Calculated properties

PBEsol gives Ru2NbGe (Fm-3m) a mean atomic volume of 14.4 Å³ per atom.
r²SCAN gives NaLi2Ba4AgB4S12 (#4) a mean atomic volume of 24.0 Å³ per atom.